* AuP₂Sn (#12): DFT (r2SCAN) plasma frequency 5.97 eV, rms Fermi velocity 11.0 ×10⁵ m/s, resistivity times mean free path 15.7 ×10⁻¹⁶ Ω m², lowest plasma frequency 4.46 eV, highest plasma frequency 7.18 eV, resistivity times mean free path along best axis 11.0 ×10⁻¹⁶ Ω m²